DFT results

With HSE06 on r2SCAN geometries, we obtain for an O atom (neighbours In at 2.16 Å (which has 5 O), In at 2.16 Å (5 O), In at 2.26 Å (5 O), In at 2.27 Å (6 O); 2.71 Å from the defect) at an O vacancy (charge +2; the missing O was bonded to 3 In; nearest metals In at 2.1 Å, In at 2.3 Å, In at 2.4 Å, In at 3.0 Å and In at 3.2 Å) in amorphous In-Ga-Zn oxide (In:Ga:Zn = 5:1:6) (remark: such values missed their lab check; a learned potential made the glass) a quadrupole coupling C_Q of ¹⁷O of 1.00 MHz and a field-gradient asymmetry η of 0.11.